Computed values

Task: estimate the r2SCAN+rVV10 result for polar orthorhombic (Pca21) HfO2 with In on 6.25% of the cation sites and compensating vacancies on 1.56% of the O sites ((001) film at -2% biaxial strain, one quasi-random Hf30In2O63 cell) (remark: not checked against measurements).
Answer: mean static k value at fixed strain 19.3, static dielectric constant perpendicular to the film plane at constant strain 20.9, average ion-clamped dielectric constant ε_∞ 4.70, κ along the long axis a (static, fixed strain) 17.1, ε_b at fixed strain (static) 20.0 and static dielectric constant along the polar c axis at fixed strain 20.9

Q: What does transition-state theory on r2SCAN+rVV10 give for the reaction tBuCOOH → C5H9O2* + H* (by C-H scission; tBuCOOH = pivalic acid) on bare molybdenum(110) (10 Pa gas pressure, 1.12 nm² cell) (remark: this method missed its lab check on sticking probabilities; assumes that the H is carried off; with estimated vibrations)?
A: The log10(net TOF / s⁻¹) at 150 °C, without competing reactions is 3.5, the log10(net TOF / s⁻¹) at 250 °C, without competing reactions is 4.3, the log10(net TOF / s⁻¹) at 350 °C, without competing reactions is 4.3 and the log10(net TOF / s⁻¹) at 450 °C, without competing reactions is 4.3.

Q: What does DFT-HSE06 give for polar orthorhombic (Pca21) Hf0.5Zr0.5O2 with Si on 3.12% of the cation sites and uncompensated vacancies on 1.56% of the O sites (stress-free, one quasi-random Zr16Hf15SiO63 cell, single domain, axis 1 the long one and 3 along the polarization as counted from fluorite) (remark: not checked against measurements)?
A: The elastic tensor component C44 is 88 GPa, the elastic tensor component C55 is 81 GPa and the elastic tensor component C66 is 115 GPa.

Q: What does ωB97X-D3(BJ) give for gaseous SiMe3(acac)⁻ (doublet, anion of: (acetylacetonato)trimethylsilane)?
A: The Hirshfeld charge on Si is 0.40 e, the min. Hirshfeld charge per Me ligand is -0.27 e, the maximum Hirshfeld charge on a single methyl ligand is -0.20 e, the q_Hirshfeld(acac) is -0.73 e, the Hirshfeld N_α − N_β for the Si atom is 0.02 and the Hirshfeld spin on each CH₃ ligand is 0.

Q: What does DFT-r2SCAN give for Tm-doped m-HfO2 (P21/c), 12.5 cat% Tm, with 3.12% compensating O vacancies (cell and ions relaxed to zero stress, single Hf28Tm4O62 SQS cell)?
A: The mean static k value at fixed strain is 17.3, the lowest principal static dielectric constant at constant strain is 15.0, the intermediate principal static dielectric constant at constant strain is 17.7 and the highest principal component of the static clamped-strain permittivity is 19.2.

Task: estimate the r2SCAN+rVV10 result for the ligand transfer O* + SF4 → O-SF3* + F*, which hands F to a top In atom (originally bonded to 5 O) on bare bixbyite In2O3(111) (1.78 nm² cell).
Answer: Bader atomic charge of the reacting indium atom in the transition-state structure 1.99 e, Bader atomic charge of the reacting oxygen atom in the transition-state structure -1.19 e, Bader atomic charge of the reacting sulfur atom in the transition-state structure 2.28 e and Bader atomic charge of the reacting fluorine atom in the transition-state structure -0.65 e

Q: What does rev-vdW-DF2//r2SCAN+rVV10 give for the reaction O-H* + AlEt3 → O-AlEt2* + C2H6 (first ligand exchange) on hydroxylated α-cristobalite SiO2(101) with 4.9 single silanols per nm² (surface cell area 1.63 nm²) (remark: r2SCAN+rVV10 missed its lab check on barriers)?
A: The activation energy with respect to the adsorbed reactant is 0.51 eV, the relative energy of the transition state (zero = separated reactants) is -0.64 eV and the barrier for the back reaction of the adsorbed products is 1.69 eV.

Task: estimate the harmonic transition-state theory on RPBE//rev-vdW-DF2 result for the reaction CH2NH2* → CH2* + NH2* on Si-terminated MnP-type RhSi(011) (axes b < a < c).
Answer: log10 of the forward rate constant in s⁻¹ at 200 °C 4.1, log10 of the forward rate constant in s⁻¹ at 300 °C 5.7, log10 of the forward rate constant in s⁻¹ at 400 °C 6.9 and base-10 logarithm of the per-site reverse rate constant in s⁻¹ at 300 °C and unit coverages -0.2

Q: What does scalar-relativistic LDA give for an isolated pair of neutral Rb and Pd atoms (lowest electronic state found, relative to the separate atoms) (remark: not checked against measurements)?
A: The V(r = 2.2 Å) is -1.609 eV and the V(r = 2.4 Å) is -1.906 eV.

Task: estimate the LAK on r2SCAN geometries result for an O atom (bonded to 3 Zn; to 4 Zn without the defect; 1.86 Å from the defect) at interstitial H (charge +1; as a hydroxyl; nearest metals Zn at 2.5 Å, Zn at 2.5 Å, Zn at 2.6 Å, Zn at 2.6 Å and Zn at 2.6 Å) in amorphous In-Zn oxide (In:Zn = 1:3) (remark: such values missed their lab check; a learned potential made the glass; includes a lasting rearrangement of the glass; the sign means little, as η is near 1).
Answer: ¹⁷O C_Q 2.86 MHz

Task: estimate the rev-vdW-DF2 result for cyclo[CH2CH2CH2CH2CH2CH2] on Ru/Si-terminated CsCl-type RuSi(110).
Answer: maximum C-C bond length within the adsorbate 1.53 Å

Q: What does CCSD(T)//ωB97X-D3(BJ) give for the gas-phase dissociation PH2(SiMe3) → PH(SiMe3) + H (remark: not checked against measurements)?
A: The dissociation energy at 0 K is 3.47 eV.

Q: What does DFT-PBEsol give for hydrogen at the coincidence-lattice interface between the (111) face of Cu and the (0001) face of Ru (interfacial solute density of one atom per 0.72 nm², 13:12 surface cells in coincidence at 16.1°, ruthenium layer strained by -2.7% and -2.7%) (remark: the same calculation in r2SCAN missed its lab check; an idealized interface, with no sites tried inside the Ru; the conductor would break within itself first)?
A: The Rice-Wang ΔW_sep per solute, solute retained on the cleaved Cu surface (< 0 embrittling) is -0.32 eV.

Task: estimate the ωB97M-V without VV10//ωB97X-D3(BJ) result for gaseous MgMe(NH2) (name: amido(methyl)magnesium) (remark: not checked against measurements).
Answer: isotropic static electronic polarizability 7.56 Å^3

Task: estimate the transition-state theory on optB88-vdW//r2SCAN+rVV10 result for tricarbonyl(2,3-dimethylbutadiene)ruthenium adsorbed on hydroxylated (-111) surface of monoclinic ZrO2, with 4.5 bridging OH groups per nm² (10 Pa gas pressure, 1.33 nm² cell) (remark: not checked against measurements).
Answer: log10(equilibrium coverage) of the molecularly adsorbed species at 250 °C, as a fraction of sites and with reactions neglected -5.3

Q: What does LAK on r2SCAN geometries give for an O atom (bonded to 1 In, 1 Ga and 1 Zn at 1.89 to 2.05 Å) in melt-quenched amorphous InGaZnO4 (quench rate 270 K/ps) (no defects, quench #4) (remark: such values missed their lab check; a learned potential made the glass)?
A: The ¹⁷O C_Q is -3.97 MHz.

Q: What does DFT-r2SCAN give for a-In-Ga-Zn-O (In:Ga:Zn = 2:1:1) containing an H_i defect (171-atom cell, configuration 4, Fermi energy at the conduction band edge, ½H2 reference) (remark: a learned potential made the glass; the activation energy is too high, to judge by measurements)?
A: The E_f + E_m (lowest formation energy, long-range migration barrier), q = +1 is -0.24 eV.

Q: What does B3LYP-D4/C-PCM give for the third transition state in the aqueous cleavage of the Ge-Ge bond of Ge(GeH3)2(OH)-GeH3 (a cluster model of germanium) by OH⁻ (3 further explicit waters, etchant at 1 mol/L, associative path; at this point: H transfer)?
A: The interatomic distance r(Ge-Ge) for the bond to the departing group is 4.139 Å and the magnitude of the imaginary vibrational frequency is 1344 cm⁻¹.

Task: estimate the binary-encounter-Bethe (BEB) theory on Hartree-Fock orbitals with an ωB97M-V threshold result for gaseous IrCl3(OH) (name: trichloro(hydroxo)iridium) (remark: not checked against measurements; its ionization threshold is unsure; Hartree-Fock's electronic state may differ from DFT's).
Answer: electron-impact TICS at 100 eV 14.2 Å², electron-impact TICS at 200 eV 11.5 Å², electron-impact TICS at 500 eV 6.89 Å² and electron-impact TICS at 1000 eV 4.21 Å²

Task: estimate the optB88-vdW//rev-vdW-DF2 result for the dissociation of adsorbed CHOH into adsorbed CH and OH on the Si-terminated Mo5Si3(110) surface (remark: the same calculation in rev-vdW-DF2 missed its lab check).
Answer: forward activation barrier from the adsorbed reactant 0.02 eV

Task: estimate the transition-state theory on ωB97M-V//r2SCAN+rVV10 result for the reaction SiH4(g) + Cl* → SiH3* + HCl(g) (exchange with a surface group; the two bonds swap partners) at a surface Ge atom next to Ge on Cl-passivated Si(001)-(2×1) (surface cell area 2.36 nm²) (remark: not checked against measurements; other bonds change too).
Answer: lg(r/s⁻¹) per free surface site, gas → TS, 1 Torr, 400 °C -8.8, lg(r/s⁻¹) per free surface site, gas → TS, 1 Torr, 600 °C -6.0, lg(r/s⁻¹) per free surface site, gas → TS, 1 Torr, 800 °C -4.2 and lg(r/s⁻¹) per free surface site, gas → TS, 1 Torr, 1000 °C -3.0

Task: estimate the HSE06-D3(BJ)//r2SCAN+rVV10 result for the reaction C2H5* → C2H5(g) (desorption of a radical) at a surface As adatom on otherwise clean GaAs(111)B-2×2 (one As neighbor left uncapped, A_cell = 1.66 nm²) (remark: not checked against measurements).
Answer: ΔE_des 0.79 eV

Q: What does DFT-r2SCAN give for SrPtGe3 [I4mm] (structure optimized with r2SCAN)?
A: The ρλ along the a axis at constant λ is 16.4 ×10⁻¹⁶ Ω m², the (ρ₀λ)_c, constant mean free path is 20.4 ×10⁻¹⁶ Ω m² and the ρ×λ figure of merit (constant mean free path, from the isotropic average of the conductivity tensor) is 17.6 ×10⁻¹⁶ Ω m².

Task: estimate the PBEsol ΔSCF on HSE06 geometries result for an O atom (bonded to 2 Ga at 1.87 to 1.89 Å, 1 Zn at 2.13 Å and 1 In at 2.48 Å; 2.8 Å from the defect's centre; 5.0 Å into the amorphous InGa3Zn2O8 from the interface) at an O vacancy (charge +2; 2.5 Å into the amorphous InGa3Zn2O8 from the interface) in a stack of all-amorphous HfO2-on-InGa3Zn2O8 stack (remark: atoms' shifts narrowly missed their lab check; one small model of the interface; includes a wider rearrangement of the stack).
Answer: O 1s CLS vs. mean BE inside defect-free a-InGa3Zn2O8 0.93 eV, initial-state component of the O 1s binding-energy shift, referenced to the average peak position inside the pristine a-InGa3Zn2O8 1.05 eV and O 1s CLS, screening part (ref. mean line inside defect-free a-InGa3Zn2O8) -0.12 eV

Q: What does LAK on r2SCAN geometries give for an In atom (bonded to 6 O; 2.72 Å from the defect) at an O vacancy (charge 0; the missing O was bonded to 2 In and 2 Zn; nearest metals In at 1.4 Å, Zn at 2.2 Å, Zn at 2.6 Å, Zn at 2.6 Å and In at 2.7 Å) in amorphous In-Ga-Zn oxide (In:Ga:Zn = 5:1:6) (remark: such values missed their lab check, which had only other elements; a learned potential made the glass)?
A: The ¹¹⁵In quadrupolar coupling constant C_Q is 219 MHz.

Task: estimate the rev-vdW-DF2 result for CN adsorbed on Ru(10-11) (0.93 nm² surface supercell).
Answer: work function at a coverage of 4.3 per nm² 5.93 eV, Bader net charge per adsorbed species (mean) at 4.3/nm² -0.82 e, work function at a coverage of 5.4 per nm² 6.08 eV, Bader net charge per adsorbed species (mean) at 5.4/nm² -0.77 e, work function at a coverage of 7.6 per nm² 6.32 eV and Bader net charge per adsorbed species (mean) at 7.6/nm² -0.71 e

Task: estimate the r2SCAN+rVV10 result for Ba-doped m-Hf0.5Zr0.5O2 (P21/c), 9.38 cat% Ba, with 4.69% compensating O vacancies (cell and ions relaxed to zero stress, single Zr15Hf14Ba3O61 SQS cell) (remark: not checked against measurements).
Answer: shortest axis of the pseudocubic unit cell 5.155 Å, intermediate pseudocubic lattice constant 5.267 Å and longest cell edge in the pseudocubic setting 5.312 Å

Q: What does RPBE//rev-vdW-DF2 give for Ir(CH2CCH2)/Ir(111) (remark: the same calculation in rev-vdW-DF2 missed its lab check)?
A: The E_form (ref. Ir(s), CH4(g), H2(g)) is 4.73 eV.

Q: What does transition-state theory on rev-vdW-DF2//r2SCAN+rVV10 give for the reaction HfCp(NMe2)3 → C11H22HfN3* + H* (by C-H scission; HfCp(NMe2)3 = (cyclopentadienyl)tris(dimethylamido)hafnium) at a full inhibitor layer of butylphosphonic acid (bound by BuPO3H2 → PC4H10O3* + ½ H2; 5.4 per nm²), less one molecule per cell, on bare Cu(111) (1.48 nm² cell, gas at 10 Pa) (remark: not checked against measurements; a surface atom is drawn up, over an unknown barrier; from a constrained structure, not a true saddle; the inhibitors move aside, over an unknown barrier; the reference layer relaxed to a lower form; with estimated vibrations)?
A: The log10[k(250 °C)/s⁻¹] for the adsorbed precursor state reacting is -14.2.

Q: What does PBEsol ΔSCF on r2SCAN+rVV10 geometries give for a C atom (bonded to 3 H and Al; one of 2 alike) of intact adsorbed AlMe2Cl on 4H-SiC(0001) with each outermost Si capped by one OH (coverage = 1.02/nm2) (remark: not checked against measurements; an idealized termination)?
A: The C 1s core-level shift with respect to C bound to 3 H and Al in gaseous dimethylaluminum chloride is -2.32 eV.

Q: What does ωB97M-V/SMD//B3LYP-D4 give for the aqueous reaction Si(OH)2(NH2)(N(SiH3)2) + H2O → Si(OH)3(NH2) + SiH3(NHSiH3) (undissociated molecules at 1 mol/L in pure water, no explicit solvent) (remark: checked against only a few measurements)?
A: The ΔG of reaction (25 °C) is -40.0 kJ/mol and the reaction energy (electronic, no ZPE or thermal corrections) is -19.4 kJ/mol.

Q: What does harmonic transition-state theory on r2SCAN+rVV10//rev-vdW-DF2 give for the reaction H2* → 2 H* on Al-terminated θ-CuAl2(001) precovered with 2.7 (Cp) per nm² (1.83 nm² surface supercell) (remark: the same calculation in rev-vdW-DF2 missed its lab check on clean surfaces' barriers)?
A: The log10 of the forward rate constant in s⁻¹ at 200 °C is 2.2, the log10 of the forward rate constant in s⁻¹ at 300 °C is 3.6, the log10 of the forward rate constant in s⁻¹ at 400 °C is 4.6, the base-10 logarithm of the per-site reverse rate constant in s⁻¹ at 300 °C and unit coverages is 3.8 and the log10 of the reactive sticking coefficient at 300 °C, neglecting site blocking by the layer is -8.8.